First-principles data

* TaIrSn [F-43m]: PET-OMAD-S (machine-learned potential) longitudinal speed of sound in a polycrystal 4.505 km/s, transverse speed of sound in a polycrystal 2.117 km/s, elastic Debye temperature 263.4 K
* HfZr₂NbN₄ [No. 139]: r²SCAN lattice constant a 4.530 Å, lattice constant c 9.059 Å, density 9.111 g/cm³, mean distance to the nearest neighbour 2.246 Å